formula	space group	theory	remark	magnetization M [μB/atom]
palladium aluminate	P21/c, no. 14	r²SCAN+rVV10	-	0.00
HfSn3 intermetallic	Cmmm, no. 65	r2SCAN meta-GGA	-	0.00
mercury nickel selenide HgNiSe2	I212121, no. 24	r²SCAN+rVV10	-	0.00
BaZnSbTe4	Pccm, no. 49	r2SCAN meta-GGA	-	0.00
ScFe3Co2 intermetallic	P6/mmm, no. 191	r2SCAN meta-GGA	-	1.78
SrZnTe2	P3m1	r2SCAN meta-GGA	-	0.00
gold molybdenum nitride AuMoN	P3m1, no. 156	r2SCAN meta-GGA	-	0.00
InMo2N3	Cmcm	r2SCAN meta-GGA	the magnetic order is undecided	0.00
Ta2Nb4C5	C2/m	r2SCAN meta-GGA	-	0.00
KSr2Be2(BC4O12)(CO3)2	C2	r2SCAN meta-GGA	-	0.00
InGe3N5	P212121, no. 19	r2SCAN meta-GGA	-	0.00
silver bismuth oxide Ag2Bi2O3	I4/mmm, no. 139	r²SCAN+rVV10	-	0.00
Ni5SbSe2	I4/mmm, no. 139	r2SCAN meta-GGA	-	0.00
Ti3Ag2Ge3	P21/m	r2SCAN meta-GGA	-	0.00
copper molybdenum oxide Cu3MoO3	I4/mmm, no. 139	r2SCAN meta-GGA	-	0.00
lithium lanthanum arsenide Li6LaAs3	P31m, no. 157	r2SCAN meta-GGA	-	0.00